Computed values

rhombohedral ordered Cd₀.₆Hg₀.₄S (R3m, No. 160) by DFT-HSE06 -> formation energy from the elements -0.6 eV/atom
rhombohedral Zn₃Ga (R3̄m, No. 166) by DFT (LDA) (remark: doubtful: it includes the strain energy of another functional's geometry) -> formation energy from the elements 0.1 eV/atom
tetragonal YNbS₄ (I4₁/a, No. 88) by TM -> formation energy from the elements -1.3 eV/atom
monoclinic K₂SnCl₂I₄ (C2/m, No. 12) by DFT-r2SCAN -> formation energy from the elements -1.3 eV/atom